First-principles data

Formula; Symmetry; Method; Bulk modulus [GPa]
orthorhombic LaYSe3; Pnma; r2SCAN+rVV10; 71
tetragonal MgRh2Al; P4/mmm; r²SCAN; 163
tetragonal CaSiN2; I-42d; r²SCAN; 150
L10-ordered FeAu; -; r²SCAN; 159
triclinic C7H9ClN4O4S; P-1; r2SCAN+rVV10; 18
triclinic C8H7NO4S; P-1; r2SCAN+rVV10; 15
orthorhombic Ba2La2Se5; Cmce; r2SCAN+rVV10; 52
tetragonal YCoIrGe2; I-4m2; r²SCAN; 137
orthorhombic TaRhGe; Pnma; r²SCAN; 236
tetragonal CaHfZn2; P4/mmm; r²SCAN; 70
C8H8CuN6O4; P21/c; r2SCAN+rVV10; 18
TiNi4Ge; C2/m; r²SCAN; 202